[r2SCAN meta-GGA] SrCo2Si2 in Fddd: elastic constant C11 = 125 GPa, elastic constant C12 = 42.8 GPa, elastic constant C13 = 93.0 GPa, elastic constant C22 = 195 GPa, elastic constant C23 = 87.4 GPa, elastic constant C33 = 184 GPa
[r2SCAN+rVV10] triclinic C26H32Cl2N4NiO2 in P-1: elastic constant C11 = 24.6 GPa, elastic constant C12 = 13.5 GPa, elastic constant C13 = 9.7 GPa, elastic constant C22 = 24.4 GPa, elastic constant C23 = 15.5 GPa, elastic constant C33 = 25.5 GPa
[r2SCAN meta-GGA] orthorhombic Hf1 Rh1 Si1 in Pnma: elastic constant C44 = 121 GPa, elastic constant C55 = 119 GPa, elastic constant C66 = 128 GPa
[r2SCAN meta-GGA] cubic O7 P2 Y1 in Pa-3: elastic constant C11 = 144 GPa, elastic constant C12 = 61.6 GPa, elastic constant C44 = 18.9 GPa
[r2SCAN meta-GGA] orthorhombic Ba1 Mn2 O8 in Fddd: elastic constant C11 = 261 GPa, elastic constant C12 = 40.6 GPa, elastic constant C13 = 39.6 GPa, elastic constant C22 = 132 GPa, elastic constant C23 = 21.7 GPa, elastic constant C33 = 41.7 GPa
[r2SCAN meta-GGA] tetragonal Ba1 La1 Zn2 in P4/mmm: elastic constant C11 = 57.0 GPa, elastic constant C12 = 23.9 GPa, elastic constant C13 = 19.8 GPa, elastic constant C33 = 64.9 GPa, elastic constant C44 = 20.9 GPa, elastic constant C66 = 27.3 GPa
[r2SCAN+U] monoclinic Dy1 Mo1 O6 Sr2 in P2_1/c: elastic constant C44 = 66.4 GPa, elastic constant C55 = 69.1 GPa, elastic constant C66 = 91.5 GPa, elastic constant C15 = -0.6 GPa, elastic constant C25 = 0.4 GPa, elastic constant C35 = 6.1 GPa
[r2SCAN meta-GGA] cubic Au1 O1 Ti3 in Pm-3m: elastic constant C11 = 285 GPa, elastic constant C12 = 126 GPa, elastic constant C44 = 84.7 GPa
[r2SCAN meta-GGA] tetragonal Cr1 Mg3 Rh4 in P4/mmm: elastic constant C11 = 212 GPa, elastic constant C12 = 109 GPa, elastic constant C13 = 107 GPa, elastic constant C33 = 202 GPa, elastic constant C44 = 91.3 GPa, elastic constant C66 = 91.4 GPa
[r2SCAN meta-GGA] monoclinic Ba1 Fe2 S3 in Pm: elastic constant C46 = 0.9 GPa
[r2SCAN meta-GGA] trigonal Mg1 Pt2 Si2 Sr1 in P-3m1: elastic constant C11 = 200 GPa, elastic constant C12 = 88.0 GPa, elastic constant C13 = 58.4 GPa, elastic constant C33 = 125 GPa, elastic constant C44 = 35.5 GPa, elastic constant C14 = 7.6 GPa
[r2SCAN meta-GGA] monoclinic O7 Si2 Sr1 Zr1 in C2: elastic constant C44 = 85.3 GPa, elastic constant C55 = 92.3 GPa, elastic constant C66 = 52.2 GPa, elastic constant C15 = -12.2 GPa, elastic constant C25 = 44.7 GPa, elastic constant C35 = 20.7 GPa
[r2SCAN meta-GGA] tetragonal As4 La2 Ni3 Rh1 in P-4m2: elastic constant C11 = 195 GPa, elastic constant C12 = 85.8 GPa, elastic constant C13 = 95.6 GPa, elastic constant C33 = 180 GPa, elastic constant C44 = 75.7 GPa, elastic constant C66 = 41.3 GPa
[r2SCAN meta-GGA] hexagonal Au1 In2 La6 in P-62m: elastic constant C11 = 61.6 GPa, elastic constant C12 = 28.4 GPa, elastic constant C13 = 28.0 GPa, elastic constant C33 = 41.4 GPa, elastic constant C44 = 20.1 GPa
[r2SCAN meta-GGA] rhombohedral Ag1 F6 In1 in R-3: elastic constant C11 = 50.9 GPa, elastic constant C12 = 6.3 GPa, elastic constant C13 = 31.2 GPa, elastic constant C33 = 75.3 GPa, elastic constant C44 = 41.0 GPa, elastic constant C14 = -18.3 GPa
[r2SCAN meta-GGA] monoclinic Co2 Ni1 Zr8 in C2/m: elastic constant C44 = 44.6 GPa, elastic constant C55 = 31.4 GPa, elastic constant C66 = 48.2 GPa, elastic constant C15 = -3.1 GPa, elastic constant C25 = -1.1 GPa, elastic constant C35 = -6.1 GPa
[r2SCAN+U] triclinic Cr2 Cu1 O6 in P-1: elastic constant C24 = 22.9 GPa, elastic constant C25 = 4.4 GPa, elastic constant C26 = 10.9 GPa, elastic constant C34 = 18.2 GPa, elastic constant C35 = -17.3 GPa, elastic constant C36 = -7.4 GPa
[r2SCAN meta-GGA] monoclinic Ge1 Rh4 Si3 in Pm: elastic constant C44 = 112 GPa, elastic constant C55 = 115 GPa, elastic constant C66 = 95.1 GPa, elastic constant C15 = -3.7 GPa, elastic constant C25 = -0.4 GPa, elastic constant C35 = 6.0 GPa
[r2SCAN meta-GGA] orthorhombic Ga1 V5 in Cmmm: elastic constant C44 = 77.7 GPa, elastic constant C55 = 97.8 GPa, elastic constant C66 = 65.2 GPa
[r2SCAN meta-GGA] triclinic Cu1 Ho2 O14 S2 Te2 in P-1: elastic constant C24 = -0.8 GPa, elastic constant C25 = -5.8 GPa, elastic constant C26 = -2.3 GPa, elastic constant C34 = -0.4 GPa, elastic constant C35 = -3.3 GPa, elastic constant C36 = 12.4 GPa
[r2SCAN meta-GGA] Li9NS3 in Pm-3m: elastic constant C11 = 98.0 GPa, elastic constant C12 = 26.1 GPa, elastic constant C44 = 48.3 GPa
[r2SCAN meta-GGA] cubic Cd2 O7 Sb2 in Fd-3m: elastic constant C11 = 297 GPa, elastic constant C12 = 119 GPa, elastic constant C44 = 97.4 GPa
[r2SCAN meta-GGA] LuRuO4 in P21/c (remark: elastically unstable): elastic constant C44 = 99.5 GPa, elastic constant C55 = 68.4 GPa, elastic constant C66 = -22.2 GPa, elastic constant C15 = 11.3 GPa, elastic constant C25 = 20.9 GPa, elastic constant C35 = -5.5 GPa
[r2SCAN+U] rhombohedral Mg1 Ni1 O3 in R-3: elastic constant C11 = 342 GPa, elastic constant C12 = 134 GPa, elastic constant C13 = 113 GPa, elastic constant C33 = 285 GPa, elastic constant C44 = 103 GPa, elastic constant C14 = 5.0 GPa